a substitutional nitrogen impurity (N_O) in amorphous InGaZnO4 prepared by melt quenching at 270 K/ps (EF = E_CBM, μ referenced to ½N2 and ½O2) was studied in HSE06 (relaxed in HSE06) (remark: a learned potential made the glass; not checked against measurements, and a related check on crystals missed), where its formation energy standard deviation among defect sites, charge +1 equals 0.46 eV, its formation energy standard deviation among defect sites, charge 0 equals 0.20 eV and its formation energy standard deviation among defect sites, charge -1 equals 0.33 eV.